Calculated properties

formula; space group; system; method; result
ordered ZnS0.5Te0.5; R3m; +3.6% shear strain between [0001] and [1-100]; Stillinger-Weber (force field); lowest zone-center optical phonon frequency (negative if imaginary) 46.21 cm^-1
BaSrAl4S4Se4; C222; -; HSE06; formation energy per atom -1.6 eV/atom
tellurium trioxide; P6322; -; HSE06; computed lowest direct bandgap 2.074 eV
Ba2O3Sr; Immm; +3% uniaxial strain along [010]; r2SCAN; "distance from barium to the furthest atom in its first coordination sphere 2.795 angstrom; mean ε_trans -0.704 %"
C8Ge3Mo2Ti3; P3m1; -; BEEF-vdW; formation energy per atom 0.3 eV/atom
palladium monotelluride; Cmcm; -; optB88-vdW; near-Fermi-level density of states (DOS, window half-width ≈ 0.4 eV) 0.579 states/eV per atom
Ag2B; P63/mmc; -; SevenNet-0 (machine-learned potential); lowest zone-center optical phonon frequency (negative if imaginary) -36.12 cm^-1
Ge2Si2VW; P4mm; -; HSE03+SOC; near-Fermi-level density of states (DOS, window half-width ≈ 0.2 eV) 0.269 states/eV per atom
AlOZr2; P63/mmc; -; r2SCAN; atomic volume 16 Å3/atom
Al3NiTi2; P3m1; -; MS-PBEl; formation energy per atom -0.2 eV/atom
CoRhTa; P63/mmc; -; r2SCAN; near-Fermi-level density of states (DOS, window half-width ≈ 0.2 eV) 0.905 states/eV per atom
ordered RhCd0.5Hg1.5; Cmmm; +3% uniaxial strain along [010]; HISS+SOC; atomic volume 18 Å3/atom